Simulation summary

Ga2CuLi4AsS8 in P-42m, no. 111, (0 0 1) face / r²SCAN+rVV10 (remark: may be polar) / surface formation energy: 1.35 J m-2
AlCdAgTe3 in Cm, no. 8, (1 0 0) face / r²SCAN+rVV10 (remark: may be polar) / surface formation energy: 0.44 J m-2
Sb4Si3O12 in I-43d, no. 220, (3 2 1) face / r²SCAN+rVV10 (remark: may be polar) / surface formation energy: 1.15 J m-2
KZr2O2N in R-3m, (0001) surface / r2SCAN / surface formation energy: 0.38 J m-2
Co2LaB2C in I4/mmm, no. 139, (0 0 1) face / r²SCAN+rVV10 / surface formation energy: 1.67 J m-2
SnPbK2Cl6 in P2_1/c, no. 14, (2 1 0) face / r²SCAN+rVV10 / surface formation energy: 0.27 J m-2
ZrHfSe2S2 in P3m1, no. 156, (10-14) face / r²SCAN+rVV10 / surface formation energy: 0.62 J m-2
ZnNi2Ge3 in R3m, no. 160, (10-11) face, spin-unpolarized / r2SCAN / surface formation energy: 1.19 J m-2
Ta2Zr3Li2C4N2 in R-3m, no. 166, (0001) face / r2SCAN / surface formation energy: 0.52 J m-2
AlLaSrGeO6 in P4/nmm, no. 129, (2 1 0) face / r2SCAN / surface formation energy: 1.53 J m-2
Cu2AgPSe4 in I-42m, no. 121, (1 0 1) face / r2SCAN / surface formation energy: 0.31 J m-2
Ta2RuO6 in P4_2/mnm, no. 136, (0 0 1) face / r2SCAN / surface formation energy: 1.74 J m-2
Hf in P6/mmm, no. 191, (30-31) face / r2SCAN / surface formation energy: 2.13 J m-2
Os2ThP2 in P4/nmm, no. 129, (1 0 2) face / r2SCAN / surface formation energy: 1.66 J m-2
Co5Nb in P4/mmm, no. 123, (1 0 0) face / r2SCAN / surface formation energy: 2.54 J m-2
La5Nd3O12 in I213, (321) surface / r2SCAN / surface formation energy: 1.18 J m-2
AlNi7 in Fm-3m, no. 225, (1 1 1) face / r2SCAN / surface formation energy: 2.07 J m-2
TiWFe4Al2 in I41/amd, (101) surface, no spin / r2SCAN (remark: may be polar) / surface formation energy: 3.46 J m-2
Al2PtNi in Fm-3m, no. 225, (1 1 0) face, spin-unpolarized / r2SCAN / surface formation energy: 1.42 J m-2
Ta4SrC4 in I4/m, no. 87, (1 3 0) face / PBEsol / surface formation energy: 2.28 J m-2
Mo2W2Ta in P4/nmm, no. 129, (0 0 1) face / r2SCAN / surface formation energy: 3.69 J m-2
NiTb4Li in F-43m, no. 216, (1 1 0) face, spin-unpolarized / r2SCAN / surface formation energy: 1.06 J m-2
GaRh2Sc in Fm-3m, no. 225, (1 1 0) face / r2SCAN / surface formation energy: 1.84 J m-2
ThTl2Te3 in Pnma, no. 62, (2 0 1) face / r²SCAN+rVV10 / surface formation energy: 0.30 J m-2
V3FeN4 in P6_3/mmc, no. 194, (10-13) face / r2SCAN / surface formation energy: 2.65 J m-2
Al6Pt5O12 in P-62m, no. 189, (11-21) face / r2SCAN / surface formation energy: 1.54 J m-2
VBeKO4 in I-4, no. 82, (1 0 0) face / r2SCAN / surface formation energy: 0.59 J m-2
Al5Ni2Ge in P2_1/m, no. 11, (1 0 1) face, spin-unpolarized / r2SCAN / surface formation energy: 1.16 J m-2
Sc3Ni7B2 in Cmmm, (131) surface, no spin / r2SCAN / surface formation energy: 2.03 J m-2
ScTiNiSi2 in C2/m, (10-1) surface, no spin / r2SCAN / surface formation energy: 1.89 J m-2
NiSO4 in Cmcm, no. 63, (1 1 2) face / r²SCAN+U / surface formation energy: 0.65 J m-2
Ge3Te2O12 in R-3, no. 148, (11-23) face / r2SCAN / surface formation energy: 1.08 J m-2